Computed values

rev-vdW-DF2 predicts that a 2D form of BP (Fmm2, No. 42) (3-layer stack) has a mean distance to the nearest neighbour of 1.855 Å, a height between the outermost atoms of 7.228 Å and a mean spacing of the layers of 3.608 Å.
r2SCAN gives a neutral Si vacancy (site 5 of 6) in CSi3 (P3m1) (under -0.5% of biaxial strain in the (0001) plane, 32-atom cell) (remark: doubtful) a density of states within about 0.4 eV of the Fermi level of 0.166 states/eV per atom.